Simulation summary

compound  space group  functional  log moment slope with log volume  hydrostatic bulk modulus [GPa]
tetragonal Fe1 Mg2 Pd9  P4/mmm, No. 123  r2SCAN  0.43  154
tetragonal Gd1 O1 Sn1  P4/nmm, No. 129  r2SCAN  0.02  75.3
cubic Cu1 S4 V2  Fd-3m, No. 227  r2SCAN  0.96  102
monoclinic Au2 Mg1 Ni1 O6  C2/c, No. 15  r²SCAN+U  0.99  118
rhombohedral Cr1 V12  R-3m, No. 166  r2SCAN  6.01  157
tetragonal Ca1 Mg1 Y1 Zn1  P4mm, No. 99  r2SCAN  0.41  38.5
hexagonal C1 Co2 Sc1  P6₂22, No. 180  r2SCAN  3.73  187
orthorhombic Ag1 Al2 Y6  Immm, No. 71  r2SCAN  0.41  52.0